Calculated properties

When a C atom (in a molecule with no bond to the surface; bonded to 3 H and C) of intact adsorbed (1,3-cyclohexadiene)(methylcyclopentadienyl)iridium on (101) surface of α-cristobalite SiO$_{2}$ with a single-silanol density of 4.9 nm⁻² (adsorbate coverage of 0.61 per nm²) is calculated with PBEsol ΔSCF on r2SCAN+rVV10 geometries (remark: its lab check passed, but had no case like this), the core-level C 1s binding energy (from the vacuum level of the adsorbate-free surface, calibrated to one measured line) is 290.28 eV.